Calculations on Co_3 on O-terminated TiN(111) (O filling the next N layer's sites, H on 1/3 of the O) (unreacted with the surface) with RPBE (remark: the same calculation in r2SCAN+rVV10 missed its lab check; rests on an intact structure that is metastable against reacting with the surface; an idealized termination) yield an energy change on going from the flat-lying to the heaped or upright form of -0.59 eV.
With PBEsol, we obtain for platinum cobalt oxide [R-3m, No. 166] (delafossite structure, in shear on (0001) along [0-110], other stresses relaxed) a shear stress (true) at 1.4% applied shear strain of 1.17 GPa, a shear stress (true) at 3.5% applied shear strain of 2.92 GPa, a shear stress (true) at 7% applied shear strain of 5.91 GPa, a shear stress (true) at 10.5% applied shear strain of 8.99 GPa, a shear stress (true) at 14% applied shear strain of 12.2 GPa and a shear stress (true) at 17.5% applied shear strain of 15.6 GPa.
Calculations on the reaction Al-O + H2 → Al-H + H-O of one molecule with one Al-O bond in non-crystalline HfAl2O5 (3-bond average, typical sites) with PBE0-D3(BJ) on r2SCAN+rVV10 geometries (remark: barely checked against measurements; a learned potential made the glass; probably about 0.2 eV too low, to judge by coupled cluster on molecules; the search is unsure in glasses with a metal; many such bonds gave no path; at some sites the attacked bond doesn't fully break) yield a ΔE‡ (relative to the separated gas molecule and glass) of 2.48 eV.
With r2SCAN+rVV10, we obtain for Fe_5 cluster on the clean GaN(10-10) surface (unreacted with the surface) (remark: this method missed its lab check) an energy change on going from the flat-lying to the heaped or upright form of 0.86 eV.